Computed values

crystal	symmetry	system	method	remark	result
germanium diphosphide (GeP2)	No. 205	-	r2SCAN+D3(BJ)-ATM+SOC	-	computed energy gap 0.00 eV
La2GaCoO6	No. 148	-	HSE06	-	mean atomic volume 11.3 A^3/atom
ScRhAu2	No. 123	-	PBEsol	-	D(E) averaged from about 0.2 eV below to about 0.2 eV above EF 0.167 states/eV per atom
Pt10PbGe	No. 2	-	GAM	doubtful: it includes the strain energy of another functional's geometry	E_form -0.09 eV atom⁻¹
Ta2Nb2AsP3	No. 25	-	r²SCAN	-	D(E) averaged from about 0.2 eV below to about 0.2 eV above EF 0.104 states/eV per atom
ScRhIr2	No. 123	-	SevenNet-0 (machine-learned potential)	-	GH 48.87 GPa; modulus of elasticity (Hill average) 135.4 GPa; elastic tensor component C11 231.3 GPa; elastic tensor component C12 196.3 GPa; elastic tensor component C13 163.5 GPa; elastic tensor component C33 270.1 GPa
HfZrV2Sn2	No. 63	-	SevenNet-0 (machine-learned potential)	doubtful: it relaxed to a cell whose proportions differ from the given one's by over 8%	mean atomic volume 20.5 A^3/atom
Ag2ZnCl4	No. 121	-	HISS+SOC	without LO-TO splitting	highest Γ-point phonon frequency 286 cm-1
BiMoN3	No. 63	biaxially strained by -3% in the (001) plane	LDA	doubtful: the gap is so narrow that the bands may be crossed or inverted	computed lowest direct band-gap energy E_dir 1.001 eV
Mg4VPAs6	No. 8	-	PBEsol	-	mean atomic volume 24.5 A^3/atom
Mn2FeOsSi8	No. 139	-	HSE06	-	mean atomic volume 13.0 A^3/atom
SrAg2S2	I4/mmm	-	PBE0	-	computed energy gap 2.30 eV
RuWN	No. 74	-	r²SCAN	-	E_form 0.10 eV atom⁻¹
NiCu3Ag	No. 8	-	PBEsol	-	vL (polycrystal) 4.895 km/s; polycrystalline shear wave velocity 2.279 km/s; ΘD (elastic) 332.0 K
Hf4Si3Ge	Pm	-	SCAN	doubtful: it includes the strain energy of another functional's geometry	enthalpy of mixing ΔH_mix from the Pnma end members HfSi and HfGe 5.688 meV atom⁻¹
BaLaZn2Sn2	No. 164	fixed BaSrZn2Sn2 cell	r²SCAN	doubtful	e-ph resistivity at 300 K (I ∥ ab) 84.12 μΩ cm; c-axis resistivity due to electron-phonon scattering at 300 K 4253 μΩ cm; λep 0.512; electron mean free path (EMFP) at 300 K 3.415 nm